Simulation summary

Compound	Symmetry	Case	Method	Result
LiSbS$_2$	C2/c	+0.8% axial strain in the [010] direction	PBEsol	average volume per atom 19.8 Å³ per atom
La4N2Te3	Pnnm	-	PBE	m$_h$* (harmonic average over directions) 0.713 m_e
Hf$_2$ZrAl	Pmm2	(010) biaxial strain, ε = +0.8%	PBEsol	density of states N(E) averaged over approximately E$_F$ ± 0.2 eV 0.887 states/eV per atom; average Fermi velocity 2.674 10⁵ m/s; strain-induced change in total energy 1.174 meV/atom; average of the two in-plane principal stresses (tension taken as positive) 1.315 GPa
Sr$_2$TiSnO$_6$	P4/mmm	ordered P4/mmm structure with 67% unlike-atom pairs	PBEsol	energy difference ΔE with respect to the Fm$\bar{3}$m ordered configuration 8.029 meV/atom